formula	system	theory	remark	calculated first moment of the majority-spin Ge s-derived in-gap band, measured from the VBM [eV]	calculated majority-spin Ge s in-gap band minimum relative to the VBM [eV]	calculated top of the majority-spin Ge s impurity band in the band gap, measured from the valence band maximum [eV]	filling fraction of the majority-spin Ge s state in the bandgap [%]	Ge site projection of the spin-majority Ge s-derived gap state [%]
AlN (P63mc) with Ge on 6.25% of the Al sites (3.0×10²¹ cm⁻³)	periodic array of neutral dopants, at the undoped r2SCAN lattice, no spin-orbit coupling	LAK on r²SCAN geometries	not checked against measurements; its carriers are neither clearly free nor bound	4.91	4.61	5.27	76	36